DFT results

Br$_6$MnNaTl$_2$ (P$\bar{1}$) / r2SCAN+U+rVV10 / calculated E$_g$^dir 0.41 eV / calculated band gap with SOC 0.33 eV
AlIrZnZr (F$\bar{4}$3m) / DFT (r2SCAN) / cell volume per atom 15.9 Å³/atom
Ba$_2$GePt (R3m) / r2SCAN+rVV10 / real part of the dielectric constant at a wavelength of 633 nm -6.0 / imaginary part of the dielectric function at 633 nm 7.5
F$_5$Li$_2$V (C2/c) / r2SCAN+U / net magnetic moment μ 0.00 μB per atom